Calculated properties

When the (110) wolframite-type MoFeO4 surface (P2/c) (thickness t = 3.6 Å) is calculated with r2SCAN meta-GGA, the conduction band minimum below the vacuum level is 5.2 eV.

We ran r²SCAN+rVV10 on a neutral Mg vacancy (site 2 of 2) in Mg3MnO4 (Cmmm) (32-atom cell) and found that its net magnetic moment of the simulation cell (spin only) is 0.000 μB and its maximum spin magnetic moment on a single atom is 4.248 μB.

We ran r2SCAN meta-GGA on Pb substituting for Pd in pyrite-type PdSe2 (1 of 8 replaced) and found that its a-axis lattice constant is 6.358 Å, its average bond length at the dopant site (6 nearest neighbors) is 2.980 Å and its relative change in volume per atom is 5.943 %.

We ran HSE06 hybrid DFT on Ge substituting for As in ordered InP0.5As0.5 (P4/mmm) (1 of 8 replaced) and found that its substitutional energy is 0.9 eV.

We ran B1WC on S substituting for Te in Al2Ag2Se3Te (C2) (1 of 4 replaced) and found that its calculated largest spacing between adjacent energy levels near the Fermi level is 2.146 eV and its calculated gap between the highest occupied and lowest unoccupied levels is 2.146 eV.

When Au substituting for Cd (site 1 of 3) in Zn5Cd3Se4Te4 (Cm) (1 of 9 replaced) is calculated with SOGGA, the calculated gap between the highest occupied and lowest unoccupied levels is 0.000 eV.

When In substituting for Hg in HgGeF6 (R-3) (1 of 4 replaced) is calculated with HSE06 hybrid DFT, the calculated largest spacing between adjacent energy levels near the Fermi level is 4.368 eV and the calculated gap between the highest occupied and lowest unoccupied levels is 0.000 eV.

We ran HISS on the (101) Cu2PSe4 surface (I-42m) (thickness t = 9.7 Å) and found that its electron work function is 6.2 eV.

We ran PET-MAD-S 1.6 (machine-learned potential) on the (001) ZnAgPd3 surface (C2/m) (thickness t = 14.1 Å) and found that its E_surf is 1.5 J/m^2.

We ran HSE06 hybrid DFT on V9Te5Se3 (P1) and found that its calculated band gap is 0.0 eV.

We ran HSE06 hybrid DFT on a neutral Te vacancy in MgPd5Te (P4/mmm) (28-atom cell, from the pure elements) (remark: doubtful: it includes the strain energy of another functional's geometry) and found that its formation enthalpy is 3.7 eV.

We ran DFT (PBEsol) on Pb substituting for Au in RbAuSe (Cmcm) (1 in 8) and found that its net magnetic moment of the simulation cell (spin only) is 1 μB and its maximum spin magnetic moment on a single atom is 0.195 μB.